r2SCAN+rVV10 predicts that C20H11ClN2O3 [P-1] has a field gradient Vzz (Cl) of 34.2 ×10²¹ V/m², a field gradient's asymmetry (Cl) of 0.13, a quadrupole coupling size (Cl) of 67.6 MHz and a highest NQR line (Cl) of 33.9 MHz. r2SCAN gives tetragonal Sc6CrS8 [No. 139] (remark: metallic, and in good metals electrons carry most of the heat) a bulk over shear modulus of 1.57, a longitudinal sound speed of 7.09 km/s, a transverse sound speed of 4.16 km/s, a mean sound speed of 4.61 km/s, a Debye temperature of 518 K and a minimum lattice thermal conductivity of 1.2 W/(m K). r2SCAN gives Rb2SnF8 [C2/m] a mean Bader basin volume (Rb) of 27.4 Å³, a mean Bader basin volume (Sn) of 9.2 Å³ and a mean Bader basin volume (F) of 16.6 Å³. r2SCAN gives orthorhombic Sr3Ag4Ge4 [No. 71] a colour CIELAB (L*) of 70, a colour CIELAB (a*) of 0.00, a colour CIELAB (b*) of 2 and a colour CIELAB (C*) of 2. r2SCAN+rVV10 predicts that Zr3TeI7 [P3m1] has an energy above hull of 9 meV/atom, a cohesive energy of 3.88 eV/atom, a density of 5.45 g/cm³ and a formation energy with spin-orbit coupling of -1.082 eV/atom. r2SCAN predicts that AgPd(SO4)2 [P-1] has a Curie Weiss temperature of -12 K. r2SCAN predicts that tetragonal LaRhPdSnSb [No. 129] has a states at the Fermi level per eV per atom of its element (Sb 5s) of 0.024 and a states at the Fermi level per eV per atom of its element (Sb 5p) of 0.35. r2SCAN predicts that SrMg2Ga2 [I4/mmm] has a nearest neighbours (Ga–Ga) of 2.49 Å, a nearest neighbours (Mg–Ga) of 2.82 Å and a nearest neighbours (Sr–Ga) of 3.45 Å.